r2SCAN predicts that TiW2Al5 (P4/mmm) (+1% uniaxial strain along [110]) has an atomic volume of 15.2 Å³ per atom.
r2SCAN gives tetragonal CeCu2Si2 (I4/mmm) (at 12 GPa) a relative volume change of -7.758 %.
Measurements on KNiF3 (Pm-3m) find an ordered moment of 2.2 μB (perovskite, for Ni). WC predicts that perovskite KNiF3 (Pm-3m) has a largest atomic spin magnetic moment of 1.556 μB.
r2SCAN gives PuGe<sub>3</sub> (P4/mmm) an electronic density of states near the Fermi level (within about 0.4 eV) of 0.972 states/eV per atom and a largest atomic spin magnetic moment of 5.087 μB.
PBEsol+SOC gives CaMnF<sub>6</sub> (P312) a net spin moment of 0.37 Bohr magnetons per atom.
SevenNet-0 (machine-learned potential) gives ZrAu<sub>3</sub> (Pmmn) a G<sub>H</sub> of 15.11 GPa, a modulus of elasticity (Hill average) of 43.66 GPa, a ν<sub>H</sub> of 0.445, a longitudinal wave speed c<sub>L</sub> in a polycrystal of 3.189 km s⁻¹, a polycrystalline shear wave velocity of 1.002 km s⁻¹ and a Debye temperature derived from elastic moduli of 127.7 K.
PBEsol+D3(BJ) gives MgBeSnPbAs<sub>4</sub> (P1) (remark: doubtful: it includes the strain energy of another functional's geometry) a total-energy difference E − E(ordered I-4) of -5.577 meV per atom.
optB88-vdW gives Ti6PtIn (Pm-3) a formation energy of -0.39 eV per atom.
r2SCAN+rVV10 predicts that NbPtSTe3 (P3m1) has an a-axis length of 3.773 Å, a c of 12.54 Å, a ρ<sub>calc</sub> of 7.548 g/cm3 and an average nearest-neighbour interatomic distance of 2.646 Å.
PBEsol+DMFT gives TaRu3O8 (R-3) a maximum dynamically screened moment of a d shell in the paramagnetic state of 1.059 μB, a largest instantaneous d-electron local moment of 1.732 μB and a QP mass enhancement of 2.840.
PBEsol+SOC predicts that Mn<sub>2</sub>NbB<sub>4</sub> (Immm) has a net spin moment of 0.54 Bohr magnetons per atom.
EAM (force field) gives Ta<sub>2</sub>Mo<sub>9</sub> (C2/m) (strained +2.25% in shear between [001] and [010]) a strain-induced change in total energy of 2.744 meV per atom and a tangential stress of 2.448 GPa.
HSE12 gives MnPd<sub>8</sub> (I4/mmm) (-1.5% equibiaxial strain in (110)) a theoretical bandgap energy of 0.00 eV.
MACE-MPA-0 (machine-learned potential) gives In<sub>4</sub>AsPSb<sub>2</sub> (I-4) an atomic volume of 31.7 Å³ per atom.
PBEsol+SOC gives TmCd<sub>3</sub> (Pm-3m) an electronic density of states near the Fermi level (within about 0.2 eV) of 2.557 states/eV per atom, a largest atomic spin magnetic moment of 1.100 μB and a maximum on-site orbital magnetic moment (absolute value) of 2.096 μB.
r2SCAN predicts that Cu<sub>5</sub>AuSn<sub>2</sub> (Amm2) has a longest Sn bond length in the first coordination shell of 2.997 Å.
r2SCAN gives HgMgSeTe (P-4m2) a theoretical bandgap energy of 0.88 eV.
PET-MAD-S 1.6 (machine-learned potential) predicts that SrAg6As2 (P4/mmm) has a C<sub>44</sub> of 23.56 GPa, a ν<sub>H</sub> of 0.356, a longitudinal wave speed c<sub>L</sub> in a polycrystal of 3.476 km s⁻¹, a polycrystalline shear wave velocity of 1.644 km s⁻¹ and a Debye temperature derived from elastic moduli of 202.9 K.
PBEsol predicts that AgHf<sub>2</sub>N<sub>3</sub> (P-3m1) has a hole effective mass m<sub>h</sub>* harmonically averaged over directions of 0.944 m0.
HSE06 predicts that Pt<sub>6</sub>Co<sub>5</sub>Si (Cmmm) has an electronic density of states near the Fermi level (within about 0.4 eV) of 0.295 states/eV per atom, a spin polarization ratio near the Fermi energy of -26.61 % and a largest atomic spin magnetic moment of 2.406 μB.
MACE-MPA-0 (machine-learned potential) predicts that CrPt<sub>4</sub> (P-1) (-1.2% equibiaxial strain in (100)) has an atomic volume of 15.0 Å³ per atom.
r2SCAN gives Ta<sub>3</sub>Nb<sub>3</sub>W<sub>4</sub>Mo<sub>4</sub> (Amm2) (Amm2 configuration, 67% heteroatomic pairs) a ρ<sub>calc</sub> of 13.86 g/cm3, an average nearest-neighbour interatomic distance of 2.727 Å, an a-axis length of 3.202 Å, a length of lattice vector b of 4.589 Å and a c of 31.65 Å.
revTPSS predicts that CdPbHg<sub>6</sub>Se<sub>8</sub> (Pm) has a formation energy of -0.21 eV per atom.
GW (G0W0 from HSE06) predicts that Ag<sub>5</sub>S<sub>2</sub>Cl (C2/m) has a theoretical bandgap energy of 2.14 eV.